Within RPBE on r2SCAN geometries, Be solute in hexagonal WC (tungsten carbide) (P-6m2) (rich limits set by the pure elements or spontaneous vacancies, ignoring other compounds) (remark: the same calculation in r2SCAN missed its lab check; may not be converged with the cell's size; this route is in doubt) is found to have an activation energy for W-vacancy-mediated diffusion at equilibrium under W-rich conditions, referenced to the most stable site of 11.94 eV and an activation energy for W-vacancy-mediated diffusion at equilibrium under C-rich conditions, referenced to the most stable site of 11.13 eV.